amorphous mixed oxide of indium, gallium and zinc in the atomic proportions 2:1:2, Zn atom (bonded to 4 O at 1.94 to 2.05 Å), pristine, quenched model 4 | r2SCAN with semicore states (remark: such values missed their lab check; a learned potential made the glass) | nuclear quadrupole coupling constant C_Q of ⁶⁷Zn: 15.1 MHz
layered hexagonal phase of GaN with a scandium cation fraction of 41.7%, constrained to stay flat, in-plane cell vectors of the wurtzite phase's (0001) plane scaled by 0% biaxial strain, one special quasi-random Ga28Sc20N48 cell | r2SCAN+rVV10 | average AIM (Bader) charge of Ga: 1.67 e | average AIM (Bader) charge of Sc: 1.87 e | average AIM (Bader) charge of N: -1.76 e
orthorhombic ordered Hf0.5Zr0.5O2 (space group Cmmm), Cr interstitial | DFT-HSE06 (remark: a lower state may be missing; this method missed its lab check on levels) | spectral width of the emission at T = 300 K (h⁺ capture, initial q = +2): 0.69 eV
hydroxylated (-111) face of monoclinic-phase HfO2 bearing 2.3 terminal and 2.3 bridging OH groups per square nanometer, surface O atom (bonded to Hf, and to Hf of the adsorbate; accepting an H bond from O; level with the adsorbate-free surface's top heavy atom) beside the adsorbed product of the step O-Hf(NEtMe)3* → O-HfH(NEtMe)2* + MeN=CHMe (earlier: Hf(NEtMe)4 binds at O-H and loses NEtMe as HNEtMe), coverage 0.76 × 10¹⁴ cm⁻² | PBEsol ΔSCF on r2SCAN+rVV10 geometries (remark: its lab check passed, but had no case like this; the product may have lower forms) | binding energy Eb of the oxygen 1s level with respect to the vacuum level of the surface without adsorbates (calibrated to one measured line): 535.24 eV | oxygen 1s core-electron binding energy shift (ΔCEBE) from the same level in the substrate: -0.10 eV
the reaction SiI3OCH(CH2N(CH3)2)(CH3)* → dmap* + SiI3* on Si-terminated NiSi2(111), dmap: 1-dimethylamino-2-propoxide | rev-vdW-DF2 (remark: this method missed its lab check; only an estimate, as no saddle converged) | ETS − EIS, with the adsorbed reactant as initial state: 0.09 eV | apparent activation energy relative to the gas-phase reactant: -1.28 eV
amorphous mixed oxide of indium, gallium and zinc in the atomic proportions 1:1:2, H atom (of a hydroxyl; nearest O at 0.996 and 1.70 Å; its O has Zn at 1.95 Å (which has 4 O), Zn at 2.13 Å (4 O), In at 2.22 Å (6 O)) at interstitial H (charge -1; as a hydroxyl; nearest metals Zn at 2.3 Å, Zn at 2.4 Å, In at 2.5 Å, Ga at 2.6 Å and Ga at 2.8 Å) | HSE06 on r2SCAN geometries (remark: such values missed their lab check, which had only other elements; a learned potential made the glass; it may ionize in a larger cell; metals trap two of the electrons, and in HSE06 such forms are almost never as stable as charge +1) | nuclear quadrupole coupling constant C_Q of ²H: 0.201 MHz | quadrupole asymmetry parameter η: 0.06
zinc blende GaN with Zn on 12.5% of the cation sites and Zr on 12.5% of the cation sites, stress-free, one quasi-random Ga36Zn6Zr6N48 cell | DFT-PBEsol (remark: not checked against measurements) | lattice constant a: 4.566 Å
bare Pt(111), reaction Ru(tmm)(CO)3 → C7H5O3Ru* + H* (by C-H scission; Ru(tmm)(CO)3 = tricarbonyl(trimethylenemethane)ruthenium) at a full inhibitor layer of acetylacetone (enol) (bound by Hacac → C5H7O2* + ½ H2; 2.4 per nm²), 1.67 nm² cell, gas at 10 Pa | transition-state theory on rev-vdW-DF2//r2SCAN+rVV10 (remark: not checked against measurements; with estimated vibrations) | log10(k/s⁻¹) from the adsorbed state at 250 °C: -14.6
the reaction 3/2 [RhCl(PF3)2]2(g) + 11/4 Si2H6(g) → Rh3Si4(s) + 6 PF3(g) + 3/2 SiCl2(g) + 33/4 H2(g) | r2SCAN+rVV10//rev-vdW-DF2 (remark: this method missed its lab check, putting depositions too far uphill) | ΔE_elec of reaction: -1.22 eV | reaction Gibbs energy at 200 °C with all gaseous species at partial pressures of 1 bar: -9.20 eV | reaction Gibbs energy at 300 °C with all gaseous species at partial pressures of 1 bar: -10.69 eV | reaction Gibbs energy at 400 °C with all gaseous species at partial pressures of 1 bar: -12.17 eV
diamond cubic Si (space group Fd-3m), Sb on Si's site next to interstitial C, charge 0, spin 1/2, about Cs symmetry, nucleus: Sb with 4 Si at 2.57 to 2.67 Å, part of the defect, 3.29 Å from the atom with the most spin | DD-PBE0 on HSE06 geometries | CQ(¹²¹Sb): -89.4 MHz | Voronoi spin population of the atom: 0.039 electrons
Ge-substituted ZnO (P63mc, Zn-site dopant fraction 2.08%, dopant density 8.8×10²⁰ cm⁻³), neutral dopants arranged periodically, fixed undoped r2SCAN cell, without spin-orbit interaction | DFT-r2SCAN (remark: not checked against measurements) | Fermi level relative to the conduction band minimum of the undoped host at the same electron concentration with a jellium background: 1.481 eV
SnS-type GeSe monolayer, armchair-direction strain of -2%, laterally clamped, geometry optimization from a polar state | r2SCAN+rVV10 (remark: not checked against measurements) | shortest germanium–selenium distance for 5-coordinate germanium: 2.53 Å | longest Ge–Se bond length (5-fold coordinated Ge): 3.37 Å
orthorhombic Ti3B4 (space group Immm), structure optimized with r2SCAN, axes chosen so that c > b > a | DFT-PBEsol | Sharvin conductance per unit area through the (001) plane: 0.410 ×10¹⁵ S/m² | Sharvin conductance per unit area through the (100) plane: 0.723 ×10¹⁵ S/m² | Sharvin conductance per unit area through the (010) plane: 0.425 ×10¹⁵ S/m² | Sharvin conductance per unit area through the (110) plane: 0.623 ×10¹⁵ S/m² | Sharvin conductance per unit area through the (101) plane: 0.713 ×10¹⁵ S/m² | Sharvin conductance per unit area through the (011) plane: 0.429 ×10¹⁵ S/m²
B4 ZnO, Pt-for-Zn substitution | DFT-HSE06 | Pt–O nearest-neighbour bond length for charge -1: 2.02 Å | Pt off-site displacement, q = -1: 0.81 Å
elementary step cyclo[C(CCH3)CHCH(O)CHCH]* → cyclo[C(CCH2)CHCH(O)CHCH]* + H* on the Ru(10-11) surface | RPBE//rev-vdW-DF2 | ETS − EIS, with the adsorbed reactant as initial state: 0.49 eV
In-doped Si3Ge (P-4m2, 6.25% of Ge sites substituted, 7.5×10²⁰ cm⁻³), ordered alloy phase, periodic dopants in the neutral charge state, undoped r2SCAN lattice vectors, spin-orbit effects omitted | TASK on r2SCAN geometries (remark: the same calculation in HSE06 missed its lab check) | calculated ΔEg (undoped host, same hole density, jellium background): 0.017 eV | hole effective mass from the plasma frequency (undoped host in jellium, same p): 0.316 m₀ | ħω_p (unscreened, undoped host with jellium background, equal hole density): 1.81 eV